First-principles data

Hf<sub>2</sub>Ti<sub>4</sub>CN<sub>3</sub> in C2 was studied in r²SCAN, where its formation energy equals -1.52 eV/atom.
Within HSE, ordered Cd<sub>0.25</sub>Zn<sub>0.75</sub>S<sub>0.75</sub>Te<sub>0.25</sub> in Cm is found to have a mean distance from S to its 4 nearest neighbours of 2.433 Å.